DFT results

Within PET-OMAD-S (machine-learned potential), CaAuAgIn (F-43m) is found to have a V/N of 20.5 A^3/atom.